DFT results

Cl-terminated Si(100)-(2×1) (one Cl per dimer atom), O atom (in O4Ru; bonded to Ru, and to 2 Si of the surface; O-Ru 2.26 Å, O-surface Si 1.65 to 1.72 Å; one of 2 alike) of reacted RuO4 (split into Ru (on Si) and 4 × O (on Si)), coverage 0.85 per nm² by HSE06 ΔSCF on r²SCAN+rVV10 geometries (remark: its lab check passed, but had no case like this; other products may be lower; less sure, as electrons probably drifted into a level that the hole pulls down) => core-level O 1s binding energy (from the vacuum level of the adsorbate-free surface, calibrated to one measured line) 537.35 eV
aqueous [NiCl(OH)(H2O)4], octahedral, triplet by ωB97M-V/SMD//B3LYP-D4 with no outer waters => intrinsic atomic orbital charge on Ni 1.35 e, intrinsic atomic orbital charge on the Cl ligand -0.81 e, intrinsic atomic orbital charge on the hydroxide ligand -0.82 e, mean intrinsic atomic orbital charge per water ligand 0.07 e, intrinsic atomic orbital charge on the most positive H 0.428 e, spin population on Ni 1.77
an extra Mg atom in organosilicate glass (SiCOH) with CH2 as a quarter of its bridges, charge +2, Fermi level at mid-gap, mean over cells' lowest sites by DD-PBE0 on r²SCAN geometries (remark: not checked against measurements; the glass is a bond-switching model) => solution energy (against a free Mg atom) -1.08 eV
O vacancy near the interface of SiO$_{2}$ on the polar faces of 4H-SiC, 2.5 Å into the amorphous SiO2 from interface 2, the C face, (000-1), of 4H-SiC against SiO2, at a site bonded to 2 Si by DFT-HSE06 (remark: one site in one model; one charge is only metastable; this method missed its lab check) => vertical level above valence band of 4H-SiC (charge -2 to -1) 2.90 eV, relaxation energy after the vertical transition (charge -2 to -1) 1.20 eV, mass-weighted displacement ΔQ between the charge states (-1/-2) 3.4 amu^½ Å
Mo–Cl bond cleavage in adsorbed MoCl, leaving Mo* and Cl*, on Mo$_{5}$Si$_{3}$(110) with Si termination by harmonic transition-state theory on RPBE//rev-vdW-DF2 => log10 of the forward rate constant in s⁻¹ (200 °C) -4.8, log10 of the forward rate constant in s⁻¹ (300 °C) -1.8, log10 of the forward rate constant in s⁻¹ (400 °C) 0.2, log10 of the backward rate constant in s⁻¹ (300 °C, per site at unit coverages) 5.8
bare Mo(110) versus bare amorphous HfO2, initial uptake of MoCl5 after the inhibitor aniline (100 Pa; a layer with a one-molecule gap in each cell wherever it stays), precursor at 10 Pa by transition-state theory on r²SCAN+rVV10 (no better than guessing on published processes) (remark: this method missed its lab check on sticking probabilities; first steps on ideal surfaces, not a film's selectivity; one patch of a glass that a learned potential made; this approach missed its lab check on selectivity; uptake on Mo(110) may be too high; uptake on bare HfO2 may be too high) => log10 of the uptake rate on Mo(110) over that on bare HfO2 (250 °C) 0.0, log10 of the uptake rate on Mo(110) over that on bare HfO2 (400 °C) 0.0, log10 of the uptake rate on Mo(110) over that on bare HfO2 (550 °C) 0.0
amorphous InGaZnO4, O atom (bonded to 1 Ga and 3 Zn at 1.81 to 2.17 Å), defect-free, quenched sample 4 by HSE06 on r²SCAN geometries (remark: such values missed their lab check; a learned potential made the glass) => quadrupole coupling C_Q of ¹⁷O 2.38 MHz
amorphous In-Ga oxide (In:Ga = 2:1), In atom (with a share of the trapped electrons; neighbours O at 2.09, 2.25, 2.35, 2.40, 2.42 and 2.46 Å; nearest metal In at 2.90 Å; 6.41 Å from the defect) at interstitial H (charge -1; as a hydroxyl; nearest metals Ga at 2.3 Å, In at 2.6 Å, Ga at 2.7 Å, In at 3.0 Å and Ga at 3.5 Å) by DFT-r2SCAN (remark: a learned potential made the glass; it may ionize in a larger cell; metals trap two of the electrons, and in HSE06 such forms are almost never as stable as charge +1; includes a lasting rearrangement of the glass) => gain of s electrons in the atom's sphere (relative to the same atom without the defect) 0.07
adsorbate-free Ru (0001) facet, Cl atom (bonded to 3 Ru of the surface; one of 2 alike) of reacted SOCl2 (split into OS (on Ru) and 2 × Cl (on Ru)), coverage 0.99 per nm² by PBEsol ΔSCF on r²SCAN+rVV10 geometries (remark: not checked against measurements; other products may be lower) => core-level Cl 2p3/2 binding-energy shift (relative to Cl bonded to S in gaseous SOCl2, after adding the adsorbate-free surface's work function) -2.30 eV
inward diffusion of P at the Al/Sc-terminated Al3Sc(111) surface, 1.1 P atoms/nm², from its most stable site on the surface to that up to 2.15 Å deep by rev-vdW-DF2 (remark: not checked against measurements; the saddle leads to a state with a displaced host atom) => rate prefactor (300 °C) 4.2e+12 s⁻¹
BuSH adsorbed on amorphous SiO2 with 2.1 OSiMe3 and 2.1 OH per nm², coverage 0.69 per nm², intact by r²SCAN+rVV10 (remark: one small patch, and a learned potential made the glass; the surface is metastable, as it has a lower form) => deformation energy of the surface 0.09 eV, deformation energy of the adsorbate 0.02 eV, interaction energy of the deformed adsorbate and surface -0.77 eV, nonlocal dispersion term of the adsorption energy -0.44 eV
amorphous Si$_{3}$N$_{4}$ with F and NH surface densities of 4.3 and 4.3 nm⁻², respectively, etch step (*N)3SiF + COF2(g) → (*N)2SiF2 + *N(COF) (COF2 breaking the Si-N back bond), at the Si that starts bonded to F at 1.58, N at 1.73, N at 1.77 and N at 1.80 Å, whose 1.77 Å bond breaks, 1.16 nm² cell by r²SCAN+rVV10 (remark: one patch of a glass that a learned potential made; one site of one small amorphous model; the surface is metastable, as it has a lower form) => Hirshfeld charge of the reacting Si atom (at the transition state) 0.52 e, Hirshfeld charge of the reacting C atom (at the transition state) 0.27 e, Hirshfeld charge of the reacting F atom (at the transition state) -0.13 e
freestanding rutile-type TiO$_{2}$ (P42/mnm) nanosheet with (100) faces and a thickness of 6 cation layers, 2×2 cell, with 2 × (O added as a peroxide) on each face per 54 Å² cell by r²SCAN+rVV10 (remark: not checked against measurements) => mean bond length in cation layer 1 (counted from the surface, mean of both faces) 1.947 Å, mean bond length in cation layer 2 (counted from the surface, mean of both faces) 1.946 Å, mean bond length in cation layer 3 (counted from the surface, mean of both faces) 1.950 Å
interstitial H near the interface of amorphous HfO2 on amorphous In3GaZn2O8, 7.0 Å into the amorphous In3GaZn2O8 from interface 2, bonded to 1 O at charge +1, bonded to 2 In at charge -1, Fermi level at the VBM of amorphous In3GaZn2O8, against H2 molecules by HISS (remark: one site in one model; its depth differs with its charge; not checked against measurements) => formation energy (charge -1) 3.93 eV
bare W(110), isopropanol adsorbed, 1.13 nm² cell by transition-state theory on optB88-vdW//r²SCAN+rVV10 (remark: not checked against measurements) => Arrhenius activation energy of molecular desorption (250 °C) 0.99 eV, log10 of the rate constant of molecular desorption in s⁻¹ (150 °C) 4.5, log10 of the rate constant of molecular desorption in s⁻¹ (250 °C) 6.8, log10 of the rate constant of molecular desorption in s⁻¹ (350 °C) 8.3, log10 of the rate constant of molecular desorption in s⁻¹ (450 °C) 9.4
amorphous In-Ga-Zn-O (In:Ga:Zn = 3:1:1), O atom (bonded to 2 In and 2 Zn; 3.90 Å from the defect) at an O vacancy (charge 0; the missing O was bonded to 2 In and 1 Zn; nearest metals In at 2.0 Å, Zn at 2.1 Å, In at 2.6 Å, In at 2.7 Å and Ga at 3.4 Å) by DFT-r2SCAN (remark: not checked against measurements; a learned potential made the glass; it may ionize in a larger cell; with the core hole its sign may differ) => initial-state O 1s binding-energy shift (relative to its element's mean in the defect-free film) -0.24 eV, initial-state O 1s binding-energy shift (relative to the same atom without the defect) 0.01 eV
alpha-Al2O3 (R-3c), Ge on Al's site next to a vacancy of O, charge -2, spin 1/2, about C1 symmetry, nucleus: O with 4 Al at 1.86 to 1.96 Å, 3.0 Å from the atom with the most spin by r²SCAN on HSE06 geometries => quadrupole coupling eQVzz/h of ¹⁷O 1.90 MHz, net spin on the atom (in its Voronoi cell) 0.024 electrons
reactant complex of the gas-phase reaction Mo(MeCp)(CO)(NO) + Si(OH)2(OSiH3)2 → MoH(OSi(OH)(OSiH3)2)(MeCp)(CO)(NO), singlet; second reactant: a molecular model of a geminal silanol; surface modeled: silica by ωB97X-D3(BJ) => H-O distance (bond that the reaction breaks) 0.96 Å, H-O Mayer bond order (bond that the reaction breaks) 0.93, Mo-H distance (bond that the reaction forms) 4.64 Å, Mo-H Mayer bond order (bond that the reaction forms) 0.00, Mo-O distance (bond that the reaction forms) 4.26 Å, Mo-O Mayer bond order (bond that the reaction forms) 0.00
the gas-phase dissociation W(OH) → W + OH by PBE0-D3(BJ)//ωB97X-D3(BJ) (remark: not checked against measurements; includes a large, rough spin-orbit shift; a ground state's spin is unsure) => bond dissociation energy at 0 K 4.08 eV
the intrinsic stacking fault on (111) in a random fcc Cu0.917Ga0.083 alloy, without segregation by DFT-r2SCAN (remark: rough) => expansion normal to the fault 0.00 Å
gaseous Sn(SiCl3)Cl3, name: trichloro(trichlorosilyl)tin by PBE0-D3(BJ)//ωB97X-D3(BJ) (remark: not checked against measurements) => vertical ionization energy 10.32 eV, adiabatic ionization energy 9.71 eV, vertical electron affinity 0.99 eV, adiabatic electron affinity 2.38 eV, anion vertical detachment energy 3.60 eV
Ge (Fd-3m) with Al on 0.781% of the Ge sites (3.4×10²⁰ cm⁻³), periodic array of neutral dopants, at the undoped r2SCAN lattice, no spin-orbit coupling, conduction band edge taken at L by LAK on r²SCAN geometries (remark: not checked against measurements) => band velocity relative to the undoped band's (corrected for the array's band folding, at the Fermi surface) 0.99, spectral weight kept by the unfolded band (at the Fermi surface) 97 %, share of the band on Al (at the Fermi surface) 1.0 %, share of the band on the replaced atom before doping (at the Fermi surface) 0.8 %
monoclinic hafnium dioxide (P2$_{1}$/c), substitutional Ir on the Hf site ($\mathrm{Ir_{Hf}}$) by DFT-HSE06 => emission width at 300 K (electron capture at charge 0) 0.63 eV
rutile TiO$_{2}$ with 1 Ga_Ti and 1 H_i per 16-f.u. cell, lowest arrangement found, stress-free, space group P1, the ideal rutile cell's axes a ≤ b, single domain at 0 K and fixed strain by r²SCAN+rVV10 with PBEsol's Born charges and ε∞ (remark: this method missed its lab check; the rutile cell can't hold a distortion that may lower it; the cell is polar, so this may be a frozen ferroelectric's response; undoped rutile TiO2 comes out much too soft) => permittivity between fields of ±1 MV/cm (along c) 221, polarization induced by 1 MV/cm (along c, in the stiffer sense) 19.32 μC/cm², energy density stored at 1 MV/cm (along c, in the stiffer sense) 8.65 J/cm³, polarization induced by 1 MV/cm (along c, in the softer sense) 19.71 μC/cm², energy density stored at 1 MV/cm (along c, in the softer sense) 8.93 J/cm³